Calculated properties

DFT-HSE06 run on In₅AlAs₃Sb₃ in Pm, no. 6, neutral hydrogen interstitial defect, 24-atom simulation cell, with respect to the elemental phases (remark: doubtful: it includes the strain energy of another functional's geometry) finished: defect formation energy = 1.53 eV
DFT-r2SCAN run on Nb₈Pd in I4/mmm, no. 139, neutral nitrogen interstitial defect, palladium-rich, 27 atoms/cell finished: defect formation energy = -2.17 eV